First-principles data

We ran PET-OMat-S (machine-learned potential) on tetragonal C2CrMoTaV (P4mm) (uniaxial strain ∥ [110]: -1%) (remark: without LO-TO splitting) and found that its ω_max(Γ) is 650 1/cm.
When orthorhombic Hf3NbNi2 intermetallic (Fmm2) is calculated with r2SCAN+rVV10, the D(E) averaged from about 0.2 eV below to about 0.2 eV above EF is 0.871 states/eV per atom.
We ran SevenNet-l3i5 (machine-learned potential) on trigonal magnesium lanthanum copper germanide (MgLaCu2Ge2) (P-3m1) and found that its ΔEf is -0.49 eV/atom.
When Cu6InGa (P-6m2) is calculated with r2SCAN meta-GGA, the room-temperature resistivity is 5.7 μΩ-cm.